Computed values

r²SCAN+rVV10 run on a-SiO2 with a surface OH coverage of 4.1 per nm², reaction [C2H2N3]* + MoO2Cl2 → Cl* + [C2H2N3]MoO2Cl at a full inhibitor layer of 1,2,4-triazole (bound by triazole + OH* → C2H2N3* + H2O; 3.4 per nm²), 1.45 nm² cell (remark: not checked against measurements; from a constrained structure, not a true saddle; one patch of a glass that a learned potential made; the slab has a lower form) finished: transition-state energy relative to the separated reactants = 0.68 eV, E_a from the adsorbed state = 1.76 eV